| formula | space group | theory | volume [Å³ per atom] |
|---|---|---|---|
| LaYO3 | P3m1, #156 | DFT (PBEsol) | 14.6 |